Computed values

Crystal	Symmetry	Functional	Formation energy per atom [eV atom⁻¹]
La1 Sr1 Tl1 Zn1	Cmcm	r²SCAN	-0.4
Ge4 S5	P3̄m1	PBEsol	-0.3
In1 Tl2	P2₁/m	optB86b-vdW	0.0
Fe2 Rh1	I4/mmm	r²SCAN	-0.2
Hf1 N1 Nb1 O1 S2	P2₁	r2SCAN+rVV10	-2.0
ZnBe3Se4	P-4m2	r2SCAN+rVV10	-0.9
B2 Mg2 O1	R3̄m	r²SCAN	-1.3
Ca4 In2 Te5	R3̄m	r²SCAN	-1.5
Ba3 Ge1 Te5	Pnma	r2SCAN+rVV10	-1.4
Hg4Fe2In3Cr3O16	R-3m	r2SCAN+U	-1.5
Ac2 Ge2 O7	Fd3̄m	r²SCAN	-2.6
Y5RhAu9	I4	r²SCAN	-0.9
Ag2CuPTeSe3	Pmn21	r²SCAN	-0.1
La1 Si1 Zn1	P6̄m2	PBEsol	-0.7
S1 Te2 Th1	Cmcm	r2SCAN+rVV10	-1.3
C3 Ti1 V2	P2₁/m	r²SCAN	-0.7